{"compound": "ordered In₀.₂₅Al₀.₇₅P", "space_group": "P-43m, No. 215", "system": "Au incorporated on the In sublattice (AuIn), ordered alloy", "method": "r2SCAN with HSE06 band edges", "remark": "spin-orbit coupling matters here, and is left out; less sure for a partly filled d or f shell; the host's gap may be too narrow", "(0/+) CTL above the VBM [eV]": 0.36, "donor ionization energy (0/+) [eV]": 2.04, "acceptor ionization energy (-/0) [eV]": 1.03, "(-/0) CTL below the CBM [eV]": 1.37, "(2-/-) CTL above the VBM [eV]": 1.47, "(2-/-) CTL below the CBM [eV]": 0.93}
{"compound": "gas-phase ion-pair formation e⁻ + PdCp(allyl) → Pd(allyl)⁺ + Cp⁻ + e⁻", "method": "CCSD(T)//ωB97X-D3(BJ)", "remark": "not checked against measurements", "thermodynamic threshold (T = 0 K) [eV]": 7.95}
{"compound": "clean Pt(111)", "system": "O atom (bonded to O, and to Pt of the surface) of intact adsorbed O2, surface coverage 0.94 nm⁻²", "method": "r2SCAN ΔSCF on r2SCAN+rVV10 geometries", "O 1s BE (vs. EF, one-point calibration to experiment) [eV]": 530.54}
{"compound": "fluorine–oxygen-vacancy complex in the vicinity of the Si(001)–Si₄O₅N₂ interface", "system": "d_int = 1.5 Å (in a-Si₄O₅N₂, from interface #1)", "method": "HSE06", "remark": "one site in one model; a metastable level; the passivant doesn't stay bonded at the defect; its rebonding leaves an atom further out short of a bond; this method missed its lab check", "energy of the +1/0 charge transition level above the valence-band maximum of silicon [eV]": 1.13, "energy of the 0/-1 charge transition level above the valence-band maximum of silicon [eV]": 0.43}
{"compound": "sapphire (Al₂O₃)", "system": "defect pair of C incorporated on the Al sublattice and Ga incorporated on the Al sublattice (CAl–GaAl), charge +3, spin 1, about C1 symmetry, nucleus: O with 3 Al at 1.84 to 2.03 Å, 2.81 Å from the atom with the most spin", "method": "r2SCAN on HSE06 geometries", "remark": "in a test radical the isotropic part was over 25% off the all-electron value", "Fermi contact hyperfine coupling a_iso of ¹⁷O [MHz]": -41.6, "¹⁷O anisotropic HFCC A_aniso (A∥ = A_iso + 2A_aniso) [MHz]": -50.7}
{"compound": "the reaction Ru(Me-amd)2(CO)2* → Ru(CH3NC(CH3)NCH2)(Me-amd)(CO)2* + H* on Ru(0001) precovered with 10.1 H per nm²", "system": "1.59 nm² cell, Me-amd: N,N'-dimethylacetamidinate", "method": "harmonic transition-state theory on rev-vdW-DF2", "remark": "this method missed its lab check on clean surfaces' barriers; a stray imaginary mode, so a lower structure may lie near; the search may have missed a lower arrangement of the layer; may be too fast, as any rise to the separated fragments isn't counted", "base-10 logarithm of the forward reaction rate constant in s⁻¹ at 200 °C": 8.5, "base-10 logarithm of the forward reaction rate constant in s⁻¹ at 300 °C": 9.4, "base-10 logarithm of the forward reaction rate constant in s⁻¹ at 400 °C": 10.1}
{"compound": "clean bixbyite In₂O₃(111) surface", "system": "C atom (bonded to H, 2 C and Hf; one of 5 alike) of intact adsorbed HfCp(NMe2)3, surface coverage 0.56 nm⁻²", "method": "r2SCAN on r2SCAN+rVV10 geometries", "remark": "at best metastable, as a reacted form is lower", "ground-state Bader charge of C [e]": -0.18, "q_Bader(C) with the core hole (hole charge included) [e]": -1.26, "screening electrons gained by the adsorbate with the core hole (Bader count, which overstates charge transfer)": 0.19, "spread of initial-state C 1s binding-energy shifts over like sites (maximum minus minimum) [eV]": 0.13}
{"compound": "(0001)-oriented β-Si₃N₄ with 6.0 NH₂ and 6.0 NH surface species per nm²", "system": "band of the N-H stretch of weakly hydrogen-bonded NH bonded to two Si (one mode per cell) at the reacting site after the step N-H* + HfCl4 → N-HfCl3* + HCl, A_cell = 1.5 nm²", "method": "rev-vdW-DF2", "remark": "the product may have lower forms", "average length of the stretching bonds [Å]": 1.024}